Calculated properties

- aqueous conversion of [Cd(C6H5O7)(H2O)5]⁻ (capped trigonal prismatic, singlet, ligand bound by 1 alcohol OH and 1 carboxyl O, protonated at coordinated alcohol O) to [Cd(C6H5O7)(H2O)3]⁻ (octahedral, singlet, ligand bound by 1 alcohol OH and 2 carboxyl O, protonated at coordinated alcohol O), balanced by liquid water; ligand, in any protonation state: citrate: ωB97M-V/SMD//B3LYP-D4 with no outer waters (remark: not checked against measurements) standard Gibbs free energy change at 25 °C -12.5 kJ/mol
- silicon-doped monoclinic HfO2, S.G. P21/c, 3.12% cation-site doping, 1.56% of O sites vacant and uncompensated, fully relaxed, single Hf31SiO63 SQS: r2SCAN+rVV10 (remark: not checked against measurements) mean static dielectric constant at fixed strain 17.4, mean optical dielectric constant 4.67, smallest principal value of εr^S (static) 14.2, middle principal static relative permittivity at fixed strain 17.7, maximum principal static dielectric constant, strain-clamped 20.3
- amorphous WO3 with 4.1 OH per nm² (a model of tungsten's native oxide), reaction O-H* + Ru(EtCp)(NC4H4) → O-Ru(NC4H4)* + EtCpH (Ru(EtCp)(NC4H4) = (ethylcyclopentadienyl)(pyrrolyl)ruthenium), 1.46 nm² cell: HSE06-D3(BJ)//r2SCAN+rVV10 (remark: r2SCAN+rVV10 missed its lab check on barriers; a lower path may exist; one patch of a glass that a learned potential made) activation barrier from the adsorbed state 1.61 eV, apparent activation energy relative to the separated reactants 0.02 eV
- surface reaction SiF4_ads → SiF3_ads + F_ads on NiSi(010) terminated by both Ni and Si atoms (axis convention b < a < c): harmonic transition-state theory on rev-vdW-DF2 (remark: this method missed its lab check on barriers) log₁₀ of the forward rate constant kf (s⁻¹) at 200 °C 4.7, log₁₀ of the forward rate constant kf (s⁻¹) at 300 °C 6.0, log₁₀ of the forward rate constant kf (s⁻¹) at 400 °C 6.9, log10 kb (s⁻¹ per site, unit coverages) at 300 °C -0.3, log10 of the reactive sticking probability at 300 °C -7.4
- m-HfO2(010) with TiN(001) top and bottom electrodes, O atom (bonded to 2 Hf at 1.97 to 2.10 Å and 1 Ti at 2.08 Å; 3.0 Å from the defect's centre; 2.0 Å into the monoclinic HfO2(010) from the electrode's outer plane) at interstitial F (2.0 Å into the monoclinic HfO2(010) from the electrode's outer plane) in a stack: r2SCAN ΔSCF (remark: atoms' shifts narrowly missed their lab check; one small model of the interface; the stack has a lower, rebuilt form; includes a wider rearrangement of the stack; atoms move off their sites) ΔEB(O 1s) relative to the same atom in the defect-free system -0.76 eV
- reaction 4/3 AlH3(N(CH3)3)(g) + IrCl(CO)3(g) → IrAl(s) + 1/3 AlCl3(g) + 4/3 N(CH3)3(g) + 3 CO(g) + 2 H2(g): RPBE//rev-vdW-DF2 (remark: this method missed its lab check, putting depositions too far uphill) reaction energy (electronic) -1.04 eV, ΔG at 200 °C with each gas at 1 bar -3.87 eV, ΔG at 300 °C with each gas at 1 bar -4.41 eV, ΔG at 400 °C with each gas at 1 bar -4.95 eV
- cobalt disilicide (CoSi2) in Fm-3m, No. 225, Cu interstitial (Cu_i): RPBE + defect scattering theory (remark: not checked against measurements) specific residual resistivity (dilute limit) 7.51 μΩ cm per at.%
- gaseous TiF4(C2H4), name: (ethylene)tetrafluorotitanium: binary-encounter-Bethe (BEB) theory on Hartree-Fock orbitals with an ωB97M-V threshold (remark: not checked against measurements; Hartree-Fock's electronic state may differ from DFT's) electron-impact TICS at 12 eV 0.0834 Å², electron-impact TICS at 15 eV 0.422 Å², electron-impact TICS at 20 eV 1.60 Å², electron-impact TICS at 30 eV 5.07 Å², electron-impact TICS at 50 eV 8.70 Å², electron-impact TICS at 70 eV 10.1 Å²